With DFT (PBEsol), we obtain for ordered NiGe₀.₅Si₀.₅ (P2₁/m, no. 11) (under biaxial strain of -1% in the (001) plane) a largest Ni–ligand distance in the first coordination shell of 2.802 Å and an ε_⊥ (normal to the (001) plane) of 1.053 %.

With DFT (PBE), we obtain for Ge₇Ni₇PdSi (Pm, no. 6) (under biaxial strain of +0.8% in the (001) plane) a largest Ni–ligand distance in the first coordination shell of 2.915 Å and an ε_⊥ (normal to the (001) plane) of -0.842 %.

Calculations on NiSi (Pmmn) (+0.75% biaxial strain in the (001) plane) with DFT (PBE) yield a largest Ni–ligand distance in the first coordination shell of 2.691 Å and an ε_⊥ (normal to the (001) plane) of -0.418 %.

With DFT (PBE), we obtain for CoNiF4 (Cmmm) (+2.4% biaxial strain in the (001) plane) a largest Ni–ligand distance in the first coordination shell of 2.065 Å and an ε_⊥ (normal to the (001) plane) of -2.010 %.

With DFT (PBE), we obtain for ordered Ni₂In₁.₅Al₁.₅ (P2/m, no. 10) (uniaxially strained by +2.4% along [100]) a largest Ni–ligand distance in the first coordination shell of 2.824 Å and an avg. transverse strain ε_T of -0.581 %.

Calculations on Ge₃Ni₅ (C2/c, no. 15) (uniaxially strained by -2% along [001]) with DFT (PBEsol) yield a largest Ni–ligand distance in the first coordination shell of 2.887 Å and an avg. transverse strain ε_T of 0.665 %.

Calculations on orthorhombic nickel germanide (under biaxial strain of -0.8% in the (010) plane) with DFT (PBE) yield a largest Ni–ligand distance in the first coordination shell of 2.821 Å and an ε_⊥ (normal to the (010) plane) of 0.925 %.

Calculations on InNi₂Sb (Pmn2₁, no. 31) (uniaxially strained by -0.75% along [010]) with DFT (PBE) yield a largest Ni–ligand distance in the first coordination shell of 2.925 Å.

With DFT (PBEsol), we obtain for NiPt₃Si₄ (Pm, no. 6) (under biaxial strain of +1% in the (001) plane) a largest Ni–ligand distance in the first coordination shell of 2.838 Å and an ε_⊥ (normal to the (001) plane) of -0.985 %.

With DFT (PBE), we obtain for Al₃Ni₃YZr₂ (Imm2, no. 44) (under biaxial strain of -1.2% in the (001) plane) a largest Ni–ligand distance in the first coordination shell of 2.785 Å and an ε_⊥ (normal to the (001) plane) of 1.066 %.

With DFT (PBEsol), we obtain for FeNiB2 (Pmc21) (+1.5% biaxial strain in the (001) plane) a largest Ni–ligand distance in the first coordination shell of 2.152 Å and an ε_⊥ (normal to the (001) plane) of -1.474 %.

With DFT (PBEsol), we obtain for orthorhombic NiSiTi (under biaxial strain of -1% in the (001) plane) a largest Ni–ligand distance in the first coordination shell of 2.860 Å and an ε_⊥ (normal to the (001) plane) of 0.703 %.

Calculations on NiPtSi₂ (Pmc2₁, no. 26) (under biaxial strain of +1.6% in the (010) plane) with DFT (PBE) yield a largest Ni–ligand distance in the first coordination shell of 2.868 Å and an ε_⊥ (normal to the (010) plane) of -1.607 %.

Calculations on Co₂NiPdPt₂ (C2/m, no. 12) (under an applied pressure of 3 GPa) with DFT (PBE) yield a largest Ni–ligand distance in the first coordination shell of 2.701 Å and a relative volume change of -1.408 %.

Calculations on Ni₅Pt (P2/m, no. 10) (uniaxially strained by +0.75% along [010]) with DFT (PBE) yield a largest Ni–ligand distance in the first coordination shell of 2.625 Å and an avg. transverse strain ε_T of -0.244 %.

Calculations on Co₄NiRh (Cm, no. 8) (under biaxial strain of +2% in the (001) plane) with DFT (PBE) yield a largest Ni–ligand distance in the first coordination shell of 2.645 Å and an ε_⊥ (normal to the (001) plane) of -1.924 %.

With DFT (PBEsol), we obtain for W4FeNiB4 (C2/m) (+3% biaxial strain in the (100) plane) a largest Ni–ligand distance in the first coordination shell of 2.116 Å and an ε_⊥ (normal to the (100) plane) of -1.957 %.

Calculations on Cu₃Ni₃Sn₂ (Pmm2, no. 25) with DFT (PBE) yield a largest Ni–ligand distance in the first coordination shell of 2.818 Å.